Computed values

vdW-DF2 predicts that Pt(MeCp)Me3 adsorbed on bare W(110) (coverage 0.88 per nm², intact) (remark: partly dissociated, with a bond stretched by over 18%; at best metastable, as a reacted form is lower in r2SCAN+rVV10) has a shortest bond from adsorbate Pt to surface W of 2.67 Å.